First-principles data

compound & symmetry & case & measured & functional & remark & result \\
\hline
InRh$_{3}$Mg$_{2}$ & No. 65 & - & - & r²SCAN & - & bulk modulus 144 GPa \\
BaAlH5 & Pmn21 & - & - & r²SCAN & - & bulk modulus 26 GPa \\
Ti$_{8}$Ca$_{3}$SrF$_{40}$(011) slab & No. 8 & - & - & r²SCAN & - & surface energy 0.24 J/m2 \\
Nd2GeS & C2/c & - & - & r²SCAN & 4f moments left out & net magnetic moment 0.00 μB/atom \\
Ta$_{2}$Mn$_{2}$Mg$_{2}$O$_{9}$ & No. 165 & gap: HSE06, wavelength: 589, thickness: 500 & - & r2SCAN with independent particles and HSE06's gap & - & spread of the onset of absorption between polarisations 0.04 eV; absorption coefficient at 589 nm 0.00 per μm; limiting solar efficiency of a film 500 nm thick 0.0 %; electronic permittivity by independent particles 4.01; Abbe number 30.7 \\
α-PbO2-type GeO$_{2}$ & - & - & - & GGA-PBEsol & - & binding energy of a hydrogen-like donor 17.4 meV; orbital radius of a hydrogen-like donor 29.3 Å; static permittivity that screens a point charge 14.1 \\
CdAg$_{2}$SiSe$_{2}$S$_{2}$ & No. 5 & sodium incorporated on the cadmium sublattice & - & the study of a defect (r2SCAN, against HSE06's band edges) & - & defect's formation energy in mid-gap, under the growth that favours it 0.28 eV \\
thortveitite-type V$_{2}$Cd$_{2}$O$_{7}$(110) slab & - & - & - & G0W0 from r2SCAN, with the vacuum from r2SCAN & - & electron affinity by G0W0 at the most stable face 3.90 eV; ionisation energy by G0W0 at the most stable face 8.25 eV \\
YBi15O24 & Pm & - & - & r2SCAN, averaged at 300 K, over all directions & - & mean hole mass 3.98 mₑ \\
Zr6ON5 & P63/mcm & - & - & r²SCAN & - & density 7.14 g/cm³; energy above competing phases 210 meV/atom; cohesive energy 6.98 eV/atom; states at Fermi level 0.38 per eV per atom \\
SnSc$_{3}$N(110) slab & No. 221 & - & - & r²SCAN & - & surface energy 1.52 J/m2 \\
Bi$_{2}$Si$_{2}$O$_{7}$ & No. 12 & - & - & r²SCAN & - & volume 13.9 Å³/atom \\
Cs$_{2}$SiF$_{6}$ & No. 225 & - & formation enthalpy = -2801 kJ/mol (298 K) & r2SCAN+rVV10 & - & formation energy -3.48 eV/atom \\
Ti2MnFe3 & P63/mmc & - & - & r²SCAN & - & formation energy -0.18 eV/atom \\
ZnLi$_{2}$GeO$_{4}$ & No. 7 & - & - & HSE & - & calculated least direct gap 5.09 eV \\
CaCd4O5 & P-6m2 & - & - & r²SCAN & - & volume 15.5 Å³/atom \\
KSn2Br5 & I4/mcm & - & - & HSE & - & calculated least direct gap 3.15 eV \\
Os$_{2}$Zr$_{4}$C & No. 227 & - & - & r²SCAN & - & shear modulus 85 GPa; Young's modulus 222 GPa \\
TiCa$_{4}$N$_{4}$(011) slab & No. 2 & - & - & r²SCAN & - & surface energy 1.17 J/m2 \\
SbSe$_{2}$(001) slab & No. 12 & - & - & r2SCAN+rVV10 & - & semilocal electron affinity 4.15 eV; semilocal ionisation energy 4.91 eV \\
In$_{3}$CuAs$_{2}$Se$_{2}$ & No. 115 & - & - & r²SCAN & - & mean surface energy of the equilibrium shape 0.40 J/m²; share of the equilibrium shape on its main form of face 50 %; flatness of the equilibrium shape 2.222; elongation of the equilibrium shape 1; sphericity of the equilibrium shape 0.81; formation energy of a 5 nm particle -0.367 eV per atom \\
HgAu$_{7}$(110) slab & No. 225 & - & - & r2SCAN+rVV10 & - & work function 4.94 eV \\
SrTl$_{2}$Te$_{2}$ & No. 166 & - & - & optB86b-vdW & - & formation energy -0.86 eV/atom \\
BiIn$_{7}$Rb$_{2}$ & No. 99 & - & - & r2SCAN+rVV10 & - & formation energy -0.24 eV/atom \\